Computed values

Within HSEsol, Be7Cu16PbGe7SiTe32 (space group P1, triclinic) is found to have a formation energy per atom of -0.24 eV atom⁻¹.
Lu2MgHfAs4 (space group I4/mmm) was studied in DFT-r2SCAN, where its formation energy per atom equals -1.28 eV atom⁻¹.
TiHf2O6 (space group P21/c, monoclinic) was studied in DFT-r2SCAN, where its formation energy per atom equals -3.61 eV atom⁻¹.
monoclinic LaTaO4 (space group P21/c) was studied in HSEsol, where its formation energy per atom equals -3.44 eV atom⁻¹.
Within r2SCAN+U+rVV10, Cu5O5N (space group P-1) is found to have a formation energy per atom of -0.69 eV atom⁻¹.
Sc2Pd3Ga (space group P-3m1) was studied in DFT-r2SCAN, where its formation energy per atom equals -0.88 eV atom⁻¹.
Within vdW-DF-cx, GeSb4Se7 (space group C2/m, monoclinic) is found to have a formation energy per atom of -0.23 eV atom⁻¹.
BaB6O10 (space group P213) was studied in DFT-r2SCAN, where its formation energy per atom equals -2.68 eV atom⁻¹.
Within DFT-r2SCAN, BaCu9Al4 (space group I4/mcm) is found to have a formation energy per atom of -0.23 eV atom⁻¹.
CaO2 (calcium peroxide) (space group I4/mmm, tetragonal) was studied in DFT-r2SCAN, where its formation energy per atom equals -2.08 eV atom⁻¹. Measurements on it find a formation enthalpy of -2.277 eV/atom.
W6ScO12 (space group R-3, rhombohedral) was studied in DFT-r2SCAN, where its formation energy per atom equals -2.20 eV atom⁻¹.
Within r2SCAN+U, Mo2Ra3O9 (space group P63/mmc, hexagonal) (no spin) is found to have a formation energy per atom of -2.61 eV atom⁻¹.
α-GeSe (space group Pnma) was studied in r2SCAN+rVV10, where its formation energy per atom equals -0.21 eV atom⁻¹. Experiment gives it a formation enthalpy of -50.3 kJ/mol, or -0.26066 eV/atom (298.15 K).
HeY2Si2O7 (space group C2, monoclinic) was studied in DFT-r2SCAN, where its formation energy per atom equals -3.16 eV atom⁻¹.
Within DFT-r2SCAN, Co4NbTe4 (space group I4/m) (no spin) is found to have a formation energy per atom of 0.04 eV atom⁻¹.
Within DFT-r2SCAN, Al2AuTa3C (space group Fd-3m, cubic) is found to have a formation energy per atom of -0.56 eV atom⁻¹.